Calculated properties

- gas-phase reaction InMe2(GeH3) → InMe2 + GeH3: a collision-limit estimate on r²SCAN-D4//PBE0-D3(BJ) (remark: not checked against measurements) upper-bound log10 k(p→∞) at 200 °C, with k in s⁻¹ -8.8, upper-bound log10 k(p→∞) at 300 °C, with k in s⁻¹ -4.2, upper-bound log10 k(p→∞) at 400 °C, with k in s⁻¹ -1.0
- gas-phase reaction TiPh(OMe)3 → Ti(OMe)3 + Ph: a collision-limit estimate on PBE0-D3(BJ) (remark: not checked against measurements) upper-bound log10 k(p→∞) at 200 °C, with k in s⁻¹ -10.5, upper-bound log10 k(p→∞) at 300 °C, with k in s⁻¹ -5.2, upper-bound log10 k(p→∞) at 400 °C, with k in s⁻¹ -1.5
- the gas-phase reaction [ZnCl(OMe)]2 → 2 ZnCl(OMe): a collision-limit estimate on ωB97M(2)//PBE0-D3(BJ) (remark: not checked against measurements) upper-bound log10 k(p→∞) at 200 °C, with k in s⁻¹ -2.3, upper-bound log10 k(p→∞) at 300 °C, with k in s⁻¹ 1.5
- gas-phase reaction Mo(CO)5(NMe3) → Mo(CO)4(NMe3) + CO: a collision-limit estimate on CCSD(T)//PBE0-D3(BJ) (remark: not checked against measurements) upper-bound log10 k(p→∞) at 200 °C, with k in s⁻¹ 2.6
- gas-phase reaction Hf(OMe)3(OSiMe3) → Hf(OMe)3 + OSiMe3: a collision-limit estimate on PBE0-D3(BJ) (remark: not checked against measurements) upper-bound log10 k(p→∞) at 200 °C, with k in s⁻¹ -40.2, upper-bound log10 k(p→∞) at 300 °C, with k in s⁻¹ -29.6, upper-bound log10 k(p→∞) at 400 °C, with k in s⁻¹ -22.1
- the gas-phase reaction LaCp2H → LaCp2 + H: a collision-limit estimate on r²SCAN-D4//PBE0-D3(BJ) (remark: not checked against measurements) upper-bound log10 k(p→∞) at 200 °C, with k in s⁻¹ -13.6, upper-bound log10 k(p→∞) at 300 °C, with k in s⁻¹ -8.3, upper-bound log10 k(p→∞) at 400 °C, with k in s⁻¹ -4.6
- gas-phase reaction TaCl4(Me-amd) → TaCl4 + Me-amd, Me-amd: N,N'-dimethylacetamidinato: a collision-limit estimate on CCSD(T)//PBE0-D3(BJ) (remark: not checked against measurements; the program warned about an electronic state) upper-bound log10 k(p→∞) at 200 °C, with k in s⁻¹ -23.5, upper-bound log10 k(p→∞) at 300 °C, with k in s⁻¹ -15.9, upper-bound log10 k(p→∞) at 400 °C, with k in s⁻¹ -10.6
- gas-phase reaction Ru(CO)4(PMe3) → Ru(CO)4 + PMe3: a collision-limit estimate on PBE0-D3(BJ) (remark: not checked against measurements) upper-bound log10 k(p→∞) at 200 °C, with k in s⁻¹ -2.0, upper-bound log10 k(p→∞) at 300 °C, with k in s⁻¹ 1.7
- gas-phase reaction Al(GeH3)Cl2 → AlCl2 + GeH3: a collision-limit estimate on PBE0-D3(BJ) (remark: not checked against measurements) upper-bound log10 k(p→∞) at 200 °C, with k in s⁻¹ -13.1, upper-bound log10 k(p→∞) at 300 °C, with k in s⁻¹ -7.7, upper-bound log10 k(p→∞) at 400 °C, with k in s⁻¹ -4.0
- gas-phase reaction W(PF3)3 → W(PF3)2 + PF3: a collision-limit estimate on ωB97M-V//PBE0-D3(BJ) (remark: not checked against measurements) upper-bound log10 k(p→∞) at 200 °C, with k in s⁻¹ -8.2, upper-bound log10 k(p→∞) at 300 °C, with k in s⁻¹ -3.1, upper-bound log10 k(p→∞) at 400 °C, with k in s⁻¹ 0.4
- the gas-phase reaction MgCp(SiH3) → MgCp + SiH3: a collision-limit estimate on r²SCAN-D4//PBE0-D3(BJ) (remark: not checked against measurements) upper-bound log10 k(p→∞) at 200 °C, with k in s⁻¹ -8.6, upper-bound log10 k(p→∞) at 300 °C, with k in s⁻¹ -4.0, upper-bound log10 k(p→∞) at 400 °C, with k in s⁻¹ -0.8
- the gas-phase reaction Ba(Me-amd)2 → Ba(Me-amd) + Me-amd, Me-amd: N,N'-dimethylacetamidinato: a collision-limit estimate on CCSD(T)//PBE0-D3(BJ) (remark: not checked against measurements; the program warned about an electronic state) upper-bound log10 k(p→∞) at 200 °C, with k in s⁻¹ -21.7, upper-bound log10 k(p→∞) at 300 °C, with k in s⁻¹ -14.4, upper-bound log10 k(p→∞) at 400 °C, with k in s⁻¹ -9.3
- gas-phase reaction V(NtBu)(OMe)3 → V(NtBu)(OMe)2 + OMe: a collision-limit estimate on CCSD(T)//PBE0-D3(BJ) (remark: not checked against measurements) upper-bound log10 k(p→∞) at 200 °C, with k in s⁻¹ -20.5, upper-bound log10 k(p→∞) at 300 °C, with k in s⁻¹ -13.4, upper-bound log10 k(p→∞) at 400 °C, with k in s⁻¹ -8.4
- gas-phase reaction Cu(acac)(PF3) → Cu(acac) + PF3, acac: acetylacetonato: a collision-limit estimate on ωB97M-V//PBE0-D3(BJ) (remark: not checked against measurements) upper-bound log10 k(p→∞) at 200 °C, with k in s⁻¹ 4.2, upper-bound log10 k(p→∞) at 300 °C, with k in s⁻¹ 6.6, upper-bound log10 k(p→∞) at 400 °C, with k in s⁻¹ 8.4
- the gas-phase reaction Ru(Me-amd)2(CO)2 → Ru(Me-amd)(CO)2 + Me-amd, Me-amd: N,N'-dimethylacetamidinato: a collision-limit estimate on r²SCAN-D4//PBE0-D3(BJ) (remark: not checked against measurements) upper-bound log10 k(p→∞) at 400 °C, with k in s⁻¹ -1.1
- gas-phase reaction Pt(CO)3(PH3) → Pt(CO)2(PH3) + CO: a collision-limit estimate on r²SCAN-D4//PBE0-D3(BJ) (remark: not checked against measurements) upper-bound log10 k(p→∞) at 200 °C, with k in s⁻¹ 9.2, upper-bound log10 k(p→∞) at 300 °C, with k in s⁻¹ 10.8, upper-bound log10 k(p→∞) at 400 °C, with k in s⁻¹ 11.9
- gas-phase reaction [In(CF3)3]2 → 2 In(CF3)3: a collision-limit estimate on ωB97M-V//PBE0-D3(BJ) (remark: not checked against measurements) upper-bound log10 k(p→∞) at 200 °C, with k in s⁻¹ 10.6, upper-bound log10 k(p→∞) at 300 °C, with k in s⁻¹ 12.3
- gas-phase reaction LaCp2(NHtBu) → LaCp2 + NHtBu: a collision-limit estimate on PBE0-D3(BJ) (remark: not checked against measurements) upper-bound log10 k(p→∞) at 200 °C, with k in s⁻¹ -18.4, upper-bound log10 k(p→∞) at 300 °C, with k in s⁻¹ -11.6, upper-bound log10 k(p→∞) at 400 °C, with k in s⁻¹ -6.8
- the gas-phase reaction [ZnMe(SH)]2 → 2 ZnMe(SH): a collision-limit estimate on ωB97M(2)//PBE0-D3(BJ) (remark: not checked against measurements) upper-bound log10 k(p→∞) at 200 °C, with k in s⁻¹ 10.7, upper-bound log10 k(p→∞) at 300 °C, with k in s⁻¹ 12.1, upper-bound log10 k(p→∞) at 400 °C, with k in s⁻¹ 13.1
- the gas-phase reaction [LaMe3]2 → 2 LaMe3: a collision-limit estimate on r²SCAN-D4//PBE0-D3(BJ) (remark: not checked against measurements) upper-bound log10 k(p→∞) at 200 °C, with k in s⁻¹ -4.8, upper-bound log10 k(p→∞) at 300 °C, with k in s⁻¹ -0.6, upper-bound log10 k(p→∞) at 400 °C, with k in s⁻¹ 2.3
- gas-phase reaction AlMeCl2(OH2) → AlMeCl2 + H2O: a collision-limit estimate on ωB97M(2)//PBE0-D3(BJ) (remark: not checked against measurements) upper-bound log10 k(p→∞) at 200 °C, with k in s⁻¹ 7.0, upper-bound log10 k(p→∞) at 300 °C, with k in s⁻¹ 8.8, upper-bound log10 k(p→∞) at 400 °C, with k in s⁻¹ 10.0
- the gas-phase reaction CuCp(PF3) → CuCp + PF3: a collision-limit estimate on CCSD(T)//PBE0-D3(BJ) (remark: not checked against measurements) upper-bound log10 k(p→∞) at 200 °C, with k in s⁻¹ -3.0, upper-bound log10 k(p→∞) at 300 °C, with k in s⁻¹ 0.8, upper-bound log10 k(p→∞) at 400 °C, with k in s⁻¹ 3.4
- gas-phase reaction [Cd(OMe)2]2 → 2 Cd(OMe)2: a collision-limit estimate on CCSD(T)//PBE0-D3(BJ) (remark: not checked against measurements) upper-bound log10 k(p→∞) at 200 °C, with k in s⁻¹ 1.2
- gas-phase reaction NbF5(NH3) → NbF5 + NH3: a collision-limit estimate on ωB97M(2)//PBE0-D3(BJ) (remark: not checked against measurements) upper-bound log10 k(p→∞) at 200 °C, with k in s⁻¹ 4.1, upper-bound log10 k(p→∞) at 300 °C, with k in s⁻¹ 6.3, upper-bound log10 k(p→∞) at 400 °C, with k in s⁻¹ 7.9
- gas-phase reaction Ti(SiH3)(OMe)3 → Ti(OMe)3 + SiH3: a collision-limit estimate on ωB97M-V//PBE0-D3(BJ) (remark: not checked against measurements) upper-bound log10 k(p→∞) at 200 °C, with k in s⁻¹ -2.4, upper-bound log10 k(p→∞) at 300 °C, with k in s⁻¹ 1.3, upper-bound log10 k(p→∞) at 400 °C, with k in s⁻¹ 4.0
- gas-phase reaction AlH3(thf) → AlH3 + THF, thf: tetrahydrofuran: a collision-limit estimate on ωB97M-V//PBE0-D3(BJ) (remark: not checked against measurements) upper-bound log10 k(p→∞) at 200 °C, with k in s⁻¹ 5.2, upper-bound log10 k(p→∞) at 300 °C, with k in s⁻¹ 7.2, upper-bound log10 k(p→∞) at 400 °C, with k in s⁻¹ 8.7